crystal, symmetry, system, functional, result
PbClBr, Pnma, "indium on the lead site (In_Pb), 1 in 8", HSE, calculated widest gap near the Fermi level 1.573 eV; calculated gap between filled and empty levels 1.156 eV; net spin moment of the cell 1 μB; largest spin moment on one atom 0.376 μB
TiTa₂W₄, C2/m, -, GGA-PBEsol, lowest optical phonon at the zone centre (negative if imaginary) 110.1 cm⁻¹